Calculated properties

tetragonal Ta8B3C (P422, no. 89) by PBEsol → polycrystalline transverse sound velocity 3.362 km/s, Debye temperature from elastic constants 469.3 K
cubic Fe14CoPd (Pm-3m, no. 221) by PET-OMat-S (machine-learned potential) → polycrystalline transverse sound velocity 3.057 km/s, Debye temperature from elastic constants 444.6 K
cubic NiRu3Al4 (Im-3m, no. 229) by PET-OMat-S (machine-learned potential) → polycrystalline transverse sound velocity 3.770 km/s, Debye temperature from elastic constants 528.4 K
triclinic La8O4Se7S (P1, no. 1) by MACE-MPA-0 (machine-learned potential) → polycrystalline transverse sound velocity 2.187 km/s, Debye temperature from elastic constants 251.0 K
monoclinic Ti7CrCN3 (C2, no. 5) by MACE-MPA-0 (machine-learned potential) → polycrystalline transverse sound velocity 4.365 km/s, Debye temperature from elastic constants 621.2 K
orthorhombic ZrScAg5Hg (Amm2, no. 38) by MACE-MPA-0 (machine-learned potential) → polycrystalline transverse sound velocity 1.774 km/s, Debye temperature from elastic constants 220.8 K
monoclinic Cd4Zn2Te3S3 (C2, no. 5) by Stillinger-Weber (force field) → polycrystalline transverse sound velocity 2.303 km/s, Debye temperature from elastic constants 253.7 K
cubic ordered GaAs0.25P0.75 (P-43m, no. 215) by PET-OMAD-S (machine-learned potential) → polycrystalline transverse sound velocity 3.056 km/s, Debye temperature from elastic constants 368.2 K
cubic Al3Co (Pm-3m, no. 221) by MEAM (force field) → polycrystalline transverse sound velocity 3.770 km/s, Debye temperature from elastic constants 521.4 K
monoclinic Mg3Zn3Te2Se4 (Cm, no. 8) by PET-OMat-S+D3(BJ) (machine-learned potential) → polycrystalline transverse sound velocity 1.989 km/s, Debye temperature from elastic constants 223.8 K
cubic MgCdIn4O8 (F-43m, no. 216) by MACE-MPA-0+D3(BJ) (machine-learned potential) → polycrystalline transverse sound velocity 2.800 km/s, Debye temperature from elastic constants 392.1 K
monoclinic Ta2W4C3N3 (Cm, no. 8) by PET-OMat-S (machine-learned potential) → polycrystalline transverse sound velocity 3.970 km/s, Debye temperature from elastic constants 594.0 K
CaY2Te2Se2 (P2/m) by PET-OMat-S (machine-learned potential) → polycrystalline transverse sound velocity 2.226 km/s, Debye temperature from elastic constants 231.2 K
monoclinic HfGeSi4N8 (Pm, no. 6) by MACE-MPA-0 (machine-learned potential) → polycrystalline transverse sound velocity 3.738 km/s, Debye temperature from elastic constants 548.0 K
trigonal Cu6In3Sc2GaO12 (P-31m, no. 162) by MACE-MPA-0 (machine-learned potential) → polycrystalline transverse sound velocity 2.696 km/s, Debye temperature from elastic constants 379.8 K
monoclinic In6P4SbAs (Cm, no. 8) by GFN1-xTB (tight binding) → polycrystalline transverse sound velocity 1.941 km/s, Debye temperature from elastic constants 214.7 K